monoclinic C6H3Cl3 (C2/c, no. 15) was studied in r2SCAN+D3(BJ)+SOC, where its theoretical Eg (direct) equals 3.984 eV.